Calculated properties

| Compound | Symmetry | Functional | Result |
|---|---|---|---|
| K2BaSnSb2 | Pmc21 | r2SCAN+rVV10 | nearest-neighbour Sn–Sb distance 2.89 Å; nearest-neighbour Ba–Sb distance 3.40 Å; nearest-neighbour K–Sb distance 3.46 Å |
| YScSe2 | R3m, No. 160 | r2SCAN | nearest-neighbour Sc–Se distance 2.72 Å; nearest-neighbour Y–Se distance 2.80 Å |